{"compound": "Ta6W5Co", "space_group": "Immm", "method": "DFT-PBEsol", "lowest optical-branch frequency at the BZ center (negative for an imaginary mode) [cm^-1]": 110.8}
{"compound": "Cs2SeI6", "space_group": "Fm-3m", "method": "N12", "lowest optical-branch frequency at the BZ center (negative for an imaginary mode) [cm^-1]": 22.86, "optical birefringence (extraordinary minus ordinary)": 0.000}